First-principles data

Q: What does DFT (r2SCAN) give for the (110) surface of CaCoO3 (Pnma)?
A: The surface energy γ is 1.04 J/m2.

Task: estimate the r2SCAN+rVV10 result for the (10-11) Ba5PrCoHf5O18 surface (No. 146) (no spin).
Answer: surface energy γ 1.48 J/m2

Task: estimate the r2SCAN+rVV10 result for the (100) LiAgHg2CdTe4 surface (No. 111).
Answer: surface energy γ 0.42 J/m2

Task: estimate the DFT (r2SCAN) result for the (221) surface of RaAu (Pm-3m).
Answer: surface energy γ 0.44 J/m2

Task: estimate the DFT (r2SCAN) result for the (101) surface of BaMg2BiSb (Pnma).
Answer: surface energy γ 0.58 J/m2

Task: estimate the DFT (r2SCAN) result for the (211) Be4SiP4 surface (No. 215).
Answer: surface energy γ 0.89 J/m2

Task: estimate the r2SCAN+rVV10 result for the (021) surface of CuPt3O4 (Cmmm).
Answer: surface energy γ 1.45 J/m2

Task: estimate the DFT-PBEsol result for the (001) VTc2Si surface (No. 123).
Answer: surface energy γ 2.68 J/m2

Task: estimate the r2SCAN+rVV10 result for the (102) ordered W0.5Mo0.5SeS surface (No. 6) (remark: may be polar).
Answer: surface energy γ 1.00 J/m2

Q: What does DFT (r2SCAN) give for the (312) surface of Nb6RhAl (Pm-3)?
A: The surface energy γ is 2.49 J/m2.

Q: What does r2SCAN+rVV10 give for the (131) SO2Cl2 surface (No. 43)?
A: The surface energy γ is 0.13 J/m2.

Task: estimate the r2SCAN+rVV10 result for the (21-30) ScBr3 surface (No. 193).
Answer: surface energy γ 0.11 J/m2

Task: estimate the DFT (r2SCAN) result for the (11-3) MgZr7O15 surface (No. 2).
Answer: surface energy γ 1.01 J/m2

Task: estimate the DFT (r2SCAN) result for the (100) Ba2Pb surface (No. 12) (remark: perhaps lowered by a distortion).
Answer: surface energy γ 0.50 J/m2

Q: What does r2SCAN+rVV10 give for the (100) surface of NbON (Pbca)?
A: The surface energy γ is 1.56 J/m2.

Q: What does r2SCAN+rVV10 give for the (120) HfSn2Se4 surface (No. 55)?
A: The surface energy γ is 0.22 J/m2.

Q: What does DFT (r2SCAN) give for the (101) surface of FeNi2 (Immm)?
A: The surface energy γ is 2.19 J/m2.

Task: estimate the r2SCAN+rVV10 result for the (112) Cd2ZnTe3 surface (No. 131).
Answer: surface energy γ 0.18 J/m2

Task: estimate the DFT (r2SCAN) result for the (001) Cs2Hg3SiTe6 surface (No. 15).
Answer: surface energy γ 0.15 J/m2

Task: estimate the DFT (r2SCAN) result for the (100) CaAlTiN3 surface (No. 4).
Answer: surface energy γ 1.62 J/m2

Q: What does r2SCAN+rVV10 give for the (101) AuAlTe2 surface (No. 122)?
A: The surface energy γ is 0.32 J/m2.

Task: estimate the DFT (r2SCAN) result for the (110) Rh3ZnGa2 surface (No. 123).
Answer: surface energy γ 1.76 J/m2

Q: What does r2SCAN+rVV10 give for the (011) RbCeCuSe3 surface (No. 63)?
A: The surface energy γ is 0.55 J/m2.

Task: estimate the r2SCAN+rVV10 result for the (10-1) surface of Na2NbSe3 (C2/m).
Answer: surface energy γ 0.42 J/m2

Q: What does DFT (r2SCAN) give for the (310) Lu3GaN surface (No. 221)?
A: The surface energy γ is 1.52 J/m2.

Q: What does r2SCAN+rVV10 give for the (100) ordered Ge0.5Si0.5C surface (No. 115)?
A: The surface energy γ is 3.20 J/m2.

Q: What does DFT (r2SCAN) give for the (111) surface of Ba2HgGe (Fm-3m)?
A: The surface energy γ is 0.48 J/m2.

Q: What does DFT (r2SCAN) give for the (001) GeSeS surface (No. 14)?
A: The surface energy γ is 0.03 J/m2.

Task: estimate the DFT-PBEsol result for the (100) surface of Sc3NbN4 (Pm-3m).
Answer: surface energy γ 1.45 J/m2

Q: What does DFT (r2SCAN) give for the (111) Sc2ReAl surface (No. 225)?
A: The surface energy γ is 1.82 J/m2.

Task: estimate the DFT (r2SCAN) result for the (001) surface of Ho2Pt (Pnma).
Answer: surface energy γ 1.08 J/m2

Q: What does DFT (r2SCAN) give for the (116) AlC2P surface (No. 122) (remark: may be polar)?
A: The surface energy γ is 2.68 J/m2.